Calculated properties

Crystal  Space group  Case  Functional  Remark  Result
F_O in amorphous In-Zn oxide (In:Zn = 1:1)  -  oxygen position formerly bound to one zinc (1.97 Å) and three indium atoms (2.17, 2.17, 2.22 Å)  HSE06 (relaxed in HSE06)  a learned potential made the glass; not checked against measurements; one site in one model  V_O filling energy per ½F2 (charge +2 vacant, +1 occupied, ε_F at the CBM, negative if energy is released) -4.88 eV
wurtzite GaN  P63mc  Re on Ga's site, charge +2, spin 1, about C3v symmetry, nucleus: Re with 4 N at 1.91 to 1.94 Å, part of the defect and with the most spin  PBEsol on HSE06 geometries  transition-metal guests' couplings missed their lab check; the orbital term is left out, and may be large  anisotropic ¹⁸⁷Re hyperfine constant b (A∥ = a + 2b) 22.4 MHz
[Hf(OH)4(H2O)2](aq) + C4H7NO4(aq) = [Hf(C4H6NO4)(OH)3(H2O)2](aq) + H2O  -  ligand, in any protonation state: L-aspartate  ωB97M-V/SMD//B3LYP-D4 with no outer waters  not checked against measurements, and ωB97M-V/SMD's mean absolute error on binding constants is 9.3 log units  log K at 25 °C 8.6; Δ_rG⦵(25 °C) -49.1 kJ mol⁻¹
Si-C bond breaking by acid hydrolysis (H3O⁺, aqueous) in the Si(CH3)(OH)2-CH3 cluster model of a low-dielectric-constant organosilicate  -  extra explicit H2O: 3, etchant: 1 mol/L, mechanism: dissociative  r2SCAN-D4/SMD//B3LYP-D4  this method missed its lab check; the change with temperature is unreliable; probably too high, as the hydronium must stay beside the bond  log10 of the Eyring rate constant per bond (s⁻¹) at 80 °C and 1 M etchant -10.2; log10 of the Eyring rate constant per bond (s⁻¹) at 160 °C and 1 M etchant -7.7
O2* → 2 O* on EtCp-precovered Rh(211) (1.7 EtCp/nm²)  -  slab area 1.78 × 10⁻¹⁴ cm² per cell  harmonic transition-state theory on RPBE//rev-vdW-DF2  any barrier to entering the layer is left out  log10(reaction probability per collision from the gas) at 300 °C, site blocking by the layer ignored 0.0
Mg_In defect near the interface between amorphous HfO2 and the amorphous In3GaZn2O8 beneath it  -  z = 1.1 Å into a-In3GaZn2O8 (z = 0 at interface 2), bonding neighbors: 6 O  DFT-HSE06  one site in one model  total spin magnetic moment (q = 0) 1 μB; d_min of the Mg atom (bond to O, q = 0) 2.102 Å; IAO-based partial atomic charge on Mg at total charge 0 1.65 e; Hirshfeld spin on the main spin-bearing atom, O, q = 0 0.72 μB
amorphous In-Ga-Zn-O (In:Ga:Zn = 2:3:1)  -  Ga atom (bonded to 5 O at 1.89 to 2.13 Å), defect-free, melt-quenched sample 4  HSE06 on r2SCAN geometries  such values missed their lab check; a learned potential made the glass  C_Q (e²qQ/h) of ⁷¹Ga -11.6 MHz
short-circuited Mo(110)/Pca2_1-Hf0.5Zr0.5O2(001)/Mo(110) heterostructure  -  8 cation planes thick, ordered alloy, bcc Mo strained to fit the film, single domain, polarization counted from cubic fluorite, with Sn in place of all the outermost cations at its top interface  LDA on r2SCAN+rVV10 geometries  not checked against measurements; an interface reacted  difference in average electron barrier height of the two interfaces (polarization up minus down) -0.24 eV; energy difference between polarization states (up minus down) -0.74 J/m²
excess Rh atom dissolved in P-doped SiO2 glass with P:Si of 1:8  -  defect charge 0, ensemble average over cells  r2SCAN+rVV10 on r2SCAN geometries  not checked against measurements; the glass is a bond-switching model  energy barrier to migrate 10 Å from the most stable site 1.57 eV
Si  -  Se(Si)-Au(Si), charge +1, spin 1, about C3v symmetry, nucleus: Si with 4 Si at 2.33 to 2.36 Å, 3.74 Å from the atom with the most spin, mean of 3 alike  DFT-HSE06  the ground state is unsure; the isotropic part lacks core polarization  eigenvalue of A(²⁹Si) closest to zero 2.43 MHz; ²⁹Si A-tensor principal component of second-largest magnitude 3.39 MHz; largest-magnitude principal value of the ²⁹Si hyperfine tensor 4.09 MHz
GaAlSb2  P-4m2  N(Sb), chemically ordered alloy  r2SCAN+rVV10 with HSE06 band edges  spin-orbit coupling matters here, and is left out; a charge may not be stable  (1−/0) defect level above the top of the valence band 1.04 eV; (1−/0) defect level below the bottom of the conduction band 0.05 eV; (2−/1−) defect level above the top of the valence band 1.08 eV; (2−/1−) defect level below the bottom of the conduction band 0.01 eV
HfZrO4  Pc  O(i)-W(Hf), polar orthorhombic phase, Hf and Zr in alternate (001) planes, charge -2, spin 1, about C1 symmetry, nucleus: Hf with 8 O at 2.07 to 2.35 Å, 3.5 Å from the atom with the most spin  DFT-HSE06  -  N↑ − N↓ in the atom's Voronoi cell 0.009 electrons; s contribution to the site's PAW-sphere spin magnetisation 0.001 electrons; p-orbital spin population in the atom's PAW sphere 0.001 electrons; d-projected spin magnetization within the atom's PAW sphere 0.007 electrons
a-In-Zn-O (cation ratio In:Zn = 2:1)  -  O atom (bonded to 4 In at 2.08 to 2.31 Å), defect-free, melt-quenched sample 8  DFT-r2SCAN  such values missed their lab check; a learned potential made the glass  NQCC C_Q for ¹⁷O -2.95 MHz; η_Q 0.31
gas-phase oxidative addition of PH3 to Pt(CH3)2 to form PtH(CH3)2(PH2)  -  -  ωB97M-V//ωB97X-D3(BJ)  this method missed its lab check on activation energies; a lower saddle may exist; strong spin-orbit coupling is left out  ΔH‡(298 K) relative to separated reactants on the triplet surface 106.6 kJ mol⁻¹
reaction Co(acac)2(g) → Co(s) + 3 C2H4(g) + 4 CO(g) + H2(g)  -  acac: acetylacetonate  ωB97M(2) with measured sublimation enthalpies  the same calculation in ωB97M-V missed its lab check  ΔH_r at 298 K 5.11 eV
clean (10-10) surface of InN  -  neutral S atom on N's site, slab model with a 1.61 nm² lateral cell  r2SCAN+rVV10  -  average S–host bond length in the topmost atomic layer 2.52 Å; average bond distance ⟨r⟩ to the surrounding host atoms for S in the second atomic plane 2.54 Å; bond length averaged over all bonds from a third-atomic-layer S atom to the host lattice 2.53 Å; mean host–S bond length, layer 4 2.50 Å; average S–host bond length for S in the sixth atomic layer 2.49 Å
amorphous In-Ga-Zn-O (In:Ga:Zn = 1:3:2)  -  O atom (bonded to 2 In and 1 Ga; 2.61 Å from the defect) at an O vacancy (charge +2; the missing O was bonded to 2 Ga and 1 Zn; nearest metals Ga at 2.0 Å, Zn at 2.2 Å, Ga at 2.2 Å, Ga at 2.9 Å and Ga at 2.9 Å)  HSE06 on r2SCAN geometries  such values missed their lab check; a learned potential made the glass  NQCC C_Q for ¹⁷O 5.19 MHz
hydroxylated rutile SnO2(110) with 4.7 terminal OH and 4.7 μ-OH per nm²  -  reaction OH* + HCOOH → O2CH* + H2O (surface group's replacement), slab model with a 1.29 nm² lateral cell  r2SCAN+rVV10  sensitive to the slab's thickness  d(H–O) at the TS (bond formed) 1.10 Å; d(Sn–O) at the TS (bond formed) 2.55 Å; TS bond length of the O–H bond that is cleaved 1.35 Å; TS bond length of the Sn–O bond that is cleaved 2.30 Å; ν_i(TS), lower bound 183 cm-1
shorted thin-film capacitor of wurtzite-structured Zn0.67Mg0.33O(0001) with Al-terminated RhAl(001) as top and bottom electrodes  -  8 cation planes thick, ordered alloy with zigzag chains of the rarer cation, CsCl-type RhAl strained to fit the film, single domain, planes counted from the interface that the polarization points away from  r2SCAN+rVV10  not checked against measurements; the electrode is strained by up to 5.8%; an interface reacted  polar cation–anion off-centring along the film normal in cation layer 1 0.67 Å; polar cation–anion off-centring along the film normal in cation layer 2 0.66 Å; polar cation–anion off-centring along the film normal in cation layer 3 0.64 Å; polar cation–anion off-centring along the film normal in cation layer 4 0.63 Å; polar cation–anion off-centring along the film normal in cation layer 5 0.62 Å; polar cation–anion off-centring along the film normal in cation layer 6 0.61 Å
cubic Y2O3  -  Si(Y), charge +2, spin 1/2, on the Y site with 6 O at a mean 2.28 Å, about C1 symmetry, nucleus: Y with 6 O at 2.19 to 2.43 Å, 2.31 Å from the atom with the most spin  DFT-HSE06  the isotropic part lacks core polarization  ⁸⁹Y isotropic hyperfine coupling constant 5.26 MHz; Y-89 axial HFCC b (A∥ = a_iso + 2b) 0.19 MHz
bare Au(111) surface  -  ordered monolayer of the carboxylic acid C8H8O2 (R-COOH → RCOO* + ½ H2, R = benzyl), 2-molecule cell, 3.92 molecules/nm²  rev-vdW-DF2  this kind of calculation missed its lab check; such tilts were far too large; without the herringbone reconstruction  mean tilt angle θ of the tails relative to the surface normal 68 degrees
antipolar o-Hf0.5Zr0.5O2 (Pbca) with 6.25% Sr cation substitution compensated by 3.12% vacancies on the O sublattice  -  epitaxially strained to the (001) plane of the polar phase at -2% biaxial strain, in its own lowest-energy orientation, single Hf15Zr15Sr2O62 SQS  r2SCAN+rVV10  -  effective coordination number of strontium 5.9; average length of bonds to Sr 2.463 Å; effective coordination number of hafnium 6.6; average length of bonds to Hf 2.123 Å; effective coordination number of zirconium 6.5; average length of bonds to Zr 2.142 Å
gaseous BMe2(iPr)  -  name: isopropyldimethylborane  binary-encounter-Bethe (BEB) theory on G0W0 levels//ωB97X-D3(BJ)  not checked against measurements  electron-impact ionisation rate coefficient for Maxwellian electrons at kT = 2 eV 2.9e-16 m³/s; electron-impact ionisation rate coefficient for Maxwellian electrons at kT = 3 eV 2.8e-15 m³/s; electron-impact ionisation rate coefficient for Maxwellian electrons at kT = 5 eV 2.1e-14 m³/s; electron-impact ionisation rate coefficient for Maxwellian electrons at kT = 10 eV 1.2e-13 m³/s
m-HfO2  -  W(Hf)-Sc(Hf), charge +2, spin 1/2, about C1 symmetry, nucleus: O with 3 Hf at 2.04 to 2.18 Å, 2.74 Å from the atom with the most spin  DFT-HSE06  -  oxygen-17 hyperfine interaction tensor eigenvalue closest to zero -0.23 MHz; intermediate-magnitude principal value of the ¹⁷O hyperfine tensor -0.67 MHz; ¹⁷O principal hyperfine coupling constant (largest in magnitude) -27.1 MHz; core-polarization contribution to the ¹⁷O isotropic hyperfine coupling constant 7.43 MHz